a-InGaZnO (In:Ga:Zn = 10:1:1), O atom (bonded to 3 In; to 3 In and 1 Zn without the defect; 4.00 Å from the defect) at interstitial H (charge +1; as a hydroxyl; nearest metals Ga at 2.4 Å, In at 2.6 Å, In at 2.9 Å, In at 3.1 Å and In at 3.3 Å)
functional: LAK on r²SCAN geometries
remark: such values missed their lab check; a learned potential made the glass; includes a lasting rearrangement of the glass
¹⁷O NMR quadrupolar coupling parameter C_Q: 3.01 MHz

gas-phase dissociative electron attachment e⁻ + Mo(NtBu)H2 → Mo(NtBu)H + H⁻
functional: B2GP-PLYP-D3(BJ)//ωB97X-D3(BJ)
remark: not checked against measurements
minimum energy thermochemically required for the reaction at 0 K: 2.31 eV